Simulation summary

At the r2SCAN+rVV10 level, tin chloride (SnCl2) (P21/c) shows a density ρ of 3.51 g cm⁻³ and an atomisation energy per atom of 3.23 eV per atom. Experiment gives SnCl2 (Pnma) a density of 3.9 g/cm³ (298 K) and a cohesive energy of 870.6 kJ/mol (standard enthalpy of atomisation at 298 K).